DFT results

Hf2TaRe3 (R-3m) by r2SCAN, intrinsic part, bands filled at 300 K => collinear spin Hall conductivity from r2SCAN with spins parallel to the spin current 130 ħ/e S/cm, r2SCAN SHC -635 ħ/e S/cm
double perovskite Sr2VMoO6 (311) by DFT-r2SCAN => surface energy 1.44 J/m^2